DFT results

* MgIn3Pt4Zn4 (space group Pmm2): GGA-PBEsol mean separation ⟨d⟩ between indium and its 16 closest neighbors 3.086 Å